| Formula | Space group | Case | Method | Surface relaxation Δz of the outer Se atoms (relative to the slab center, outward positive) [Å] |
|---|---|---|---|---|
| PSe | P21/c | (10-1) surface, ending in Se over P | r²SCAN+rVV10 | 0.10 |